GGA-PBEsol predicts that the (11-20) surface of InAl2P3 (P3m1) (7.9 Å film) has a mean distance to the nearest neighbour of 2.370 Å, a distance between the film's outermost nuclei of 6.763 Å and a shortest distance between two atoms of 2.322 Å. GGA-PBE gives the monoclinic manganese iron germanide MnFeGe2 (0 0 1) surface (P2_1) (14.1 Å film) a mean distance to the nearest neighbour of 2.406 Å, a distance between the film's outermost nuclei of 13.66 Å and a shortest distance between two atoms of 2.361 Å. GGA-PBE predicts that a thin film exposing the (110) face of Ni-Zn compound NiZn (about 12 Å thick, with Mn for the outermost Zn) has a mean distance to the nearest neighbour of 2.499 Å, a height between the outermost atoms of 9.769 Å and a distance from a replaced site to the nearest atom of the rest of the film of 2.534 Å. GGA-PBEsol gives the rhombohedral Sc2OSeTe (11-20) surface (R3m) (5.5 Å film) a mean distance to the nearest neighbour of 2.320 Å, a distance between the film's outermost nuclei of 5.037 Å and a shortest distance between two atoms of 1.861 Å. GGA-PBE gives the (010) surface of HfZrTiN3 (Imm2) (6.7 Å film) a mean distance to the nearest neighbour of 2.163 Å, a distance between the film's outermost nuclei of 4.642 Å and a shortest distance between two atoms of 2.039 Å. GGA-PBEsol predicts that the cubic cesium potassium sulfide CsKS (1 1 0) surface (F-43m) (13.7 Å film) has a mean distance to the nearest neighbour of 3.243 Å, a distance between the film's outermost nuclei of 11.54 Å and a shortest distance between two atoms of 3.097 Å. r²SCAN predicts that the (11-20) surface of InAlAs2 (P3m1) (4.1 Å film) has a mean distance to the nearest neighbour of 2.448 Å, a distance between the film's outermost nuclei of 2.754 Å and a shortest distance between two atoms of 2.399 Å. GGA-PBE gives the (010) surface of Ga5As4Sb (Cm) (6.2 Å film) a mean distance to the nearest neighbour of 2.507 Å, a distance between the film's outermost nuclei of 4.902 Å and a shortest distance between two atoms of 2.467 Å. GGA-PBE predicts that the orthorhombic lead hafnium sulfide PbHfS3 (0 1 0) surface (Pnma) (5.7 Å film) has a mean distance to the nearest neighbour of 2.473 Å, a distance between the film's outermost nuclei of 6.370 Å and a shortest distance between two atoms of 2.350 Å. GGA-PBEsol predicts that a thin film exposing the (110) face of BP (about 10 Å thick, with As for the outermost P) has a mean distance to the nearest neighbour of 1.935 Å, a height between the outermost atoms of 8.616 Å and a distance from a replaced site to the nearest atom of the rest of the film of 1.996 Å. GGA-PBE gives the cubic Li-Ag-Sn compound Li2AgSn (1 1 0) surface (F-43m) (4.7 Å film) a mean distance to the nearest neighbour of 2.736 Å, a distance between the film's outermost nuclei of 2.483 Å and a shortest distance between two atoms of 2.710 Å. GGA-PBE gives the cubic vanadium platinum silicide VPtSi (1 1 0) surface (F-43m) (6.2 Å film) (remark: doubtful) a mean distance to the nearest neighbour of 2.457 Å, a distance between the film's outermost nuclei of 4.141 Å and a shortest distance between two atoms of 2.395 Å. DFT-LDA predicts that a (100) film of NiGe (about 8 Å thick, with Al for the outermost Ge) has a mean distance to the nearest neighbour of 2.311 Å, a height between the outermost atoms of 6.774 Å and a distance from a replaced site to the nearest atom of the rest of the film of 2.328 Å. GGA-PBEsol predicts that a thin film exposing the (110) face of tantalum carbide TaC (about 9 Å thick, with Hf for the outermost Ta) has a mean distance to the nearest neighbour of 2.182 Å, a height between the outermost atoms of 7.807 Å and a distance from a replaced site to the nearest atom of the rest of the film of 2.179 Å. r²SCAN predicts that the orthorhombic TaTiGe2Si2 (1 1 0) surface (F222) (8.5 Å film) has a mean distance to the nearest neighbour of 2.534 Å, a distance between the film's outermost nuclei of 7.694 Å and a shortest distance between two atoms of 2.492 Å. GGA-PBEsol predicts that the (11-20) surface of Ti4C3N (R-3m) (4.5 Å film) has a mean distance to the nearest neighbour of 2.086 Å, a distance between the film's outermost nuclei of 3.083 Å and a shortest distance between two atoms of 2.035 Å. rev-vdW-DF2 predicts that a two-dimensional crystal of rhombohedral SnPbSe2Te (R3m) (2 layers) has a mean distance to the nearest neighbour of 2.855 Å, a height between the outermost atoms of 17.55 Å and a mean spacing of the layers of 10.00 Å. r²SCAN gives the (0001) surface of 4H-Ag (P63/mmc) (16.4 Å film) a mean distance to the nearest neighbour of 2.896 Å, a distance between the film's outermost nuclei of 14.18 Å and a shortest distance between two atoms of 2.893 Å. GGA-PBEsol predicts that the trigonal copper gallium sulfide CuGaS2 (11-20) surface (P3m1) (3.7 Å film) (remark: doubtful) has a mean distance to the nearest neighbour of 2.192 Å and a shortest distance between two atoms of 2.169 Å. r²SCAN gives the (010) surface of LiBO2 (P21/c) (8.7 Å film) a mean distance to the nearest neighbour of 1.484 Å, a distance between the film's outermost nuclei of 6.764 Å and a shortest distance between two atoms of 1.313 Å. GGA-PBEsol gives the NiAs-type BiNi (10-10) surface (P6_3/mmc) (3.6 Å film) a mean distance to the nearest neighbour of 2.611 Å, a distance between the film's outermost nuclei of 2.072 Å and a shortest distance between two atoms of 2.585 Å. GGA-PBEsol predicts that the hexagonal WSi2 (0001) surface (P6_222) (8.8 Å film) has a mean distance to the nearest neighbour of 2.485 Å, a distance between the film's outermost nuclei of 6.738 Å and a shortest distance between two atoms of 2.425 Å. GGA-PBE predicts that a two-dimensional crystal of HfGe3Se6S2 has a mean distance to the nearest neighbour of 2.561 Å, a height between the outermost atoms of 3.188 Å, a lattice constant a of 7.238 Å, a mean distance from Ge to its 6 nearest neighbours of 2.570 Å and a mean distance from Hf to its 6 nearest neighbours of 2.652 Å. DFT-LDA gives the orthorhombic indium antimonide InSb (0 1 0) surface (Pmmn) (11.7 Å film) a mean distance to the nearest neighbour of 3.001 Å, a distance between the film's outermost nuclei of 9.327 Å and a shortest distance between two atoms of 2.991 Å.